Simulation summary

When WF6 on the 2×1 Ge(100) surface, each dimer half OH- and half H-terminated, with the OH ends all on one side of the row (molecular adsorption, coverage 0.78 nm⁻²) is calculated with r2SCAN+rVV10, the shortest bond from adsorbate W to surface O is 2.10 Å, the shortest hydrogen bond (O-H···F, from the surface's H to the acceptor) is 2.02 Å and the largest change in W-F bond length on adsorption is 0.096 Å.

When WOCl4 adsorbed on Si(100)-(2×1), with one OH and one H on each dimer, and every OH on the same side of the row (coverage 0.85 per nm², intact) is calculated with r2SCAN+rVV10 (remark: the gap nearly closes, so it's sensitive to the cell and method), the shortest bond from adsorbate W to surface O is 2.30 Å, the shortest hydrogen bond (O-H···Cl, from the surface's H to the acceptor) is 2.33 Å, the largest change in W-Cl bond length on adsorption is 0.072 Å and the largest change in W-O bond length on adsorption is 0.007 Å.

When WF6 on p(2×2)-O/Ir(111), 0.25 ML O in fcc hollows (molecular adsorption, coverage 0.98 nm⁻²) is calculated with rev-vdW-DF2 (remark: partly dissociated, with a bond stretched by over 18%; a bond of the surface opens), the shortest bond from adsorbate W to surface O is 1.80 Å.

When WCl5 adsorbed on the Ru(0001)(2×2)-O surface with O in hcp hollows at 1/4 ML (molecular adsorption, coverage 0.99 nm⁻²) is calculated with rev-vdW-DF2, the shortest bond from adsorbate W to surface O is 2.00 Å.

We ran r2SCAN+rVV10 on WCl5/α-cristobalite SiO2(101), single-silanol density 4.9 nm⁻² (molecular adsorption, coverage 0.61 nm⁻²) and found that its shortest bond from adsorbate W to surface O is 2.24 Å, its shortest hydrogen bond (O-H···Cl, from the surface's H to the acceptor) is 2.45 Å and its largest change in W-Cl bond length on adsorption is 0.060 Å.